DFT results

We ran DFT (r2SCAN) on BaPbHfZrO6 (space group I-4) and found that its atomic volume is 14.3 Å3/atom.